DFT results

formula  space group  method  average distance from the I site to its first coordination shell [angstrom]
SnK2GeI6  Pm, No. 6  r2SCAN  2.852
ZnTl2I4  P21, No. 4  PBE  2.648